Computed values

rev-vdW-DF2 run on WS2 multilayer of 6 layers stacked AbA/CaC/BcB/CaC/AbA/BcB from the bottom up, site order: bottom to top, uppercase = anion (remark: not checked against measurements) finished: difference in mean electrostatic potential at the atomic sites (layer 2 minus layer 1, counted from the bottom) = 68.8 mV, difference in mean electrostatic potential at the atomic sites (layer 3 minus layer 2, counted from the bottom) = 60.8 mV, difference in mean electrostatic potential at the atomic sites (layer 4 minus layer 3, counted from the bottom) = -60.7 mV, difference in mean electrostatic potential at the atomic sites (layer 5 minus layer 4, counted from the bottom) = -61.2 mV, difference in mean electrostatic potential at the atomic sites (layer 6 minus layer 5, counted from the bottom) = -68.8 mV